crystal & space group & case & functional & remark & result \\
\hline
HfZrO4 (HZO) & P21/m & (010) surface, 7.1 Å film & r²SCAN & - & ionization potential (IP) 6.08 eV \\
P (phosphorus) & - & Ge_P in a sheet, 1 in 32 & HSE06@PBE & - & CBM depth below vacuum 5.05 eV \\
Cd3ZnSe4 & Amm2 & - & GGA-PBEsol & - & formation energy -0.57 eV atom⁻¹ \\
MnS & R-3m & neutral O interstitial, 28-atom cell & GGA-PBE & doubtful: the moment doesn't fit the electron count, so bands are partly filled on this k-mesh & net magnetic moment of the simulation cell (spin only) 1.575 Bohr magnetons; highest spin magnetic moment among all atomic sites 4.368 Bohr magnetons \\